DyBr3 (No. 12)
functional: r2SCAN+rVV10 shifted to the HSE06 gap
refractive index n (λ → ∞): 1.87
high-frequency dielectric constant: 3.49
refractive index n (λ = 589 nm): 1.91
long-wavelength birefringence: 0.029
birefringence Δn at 589 nm: 0.033
reciprocal dispersive power: 28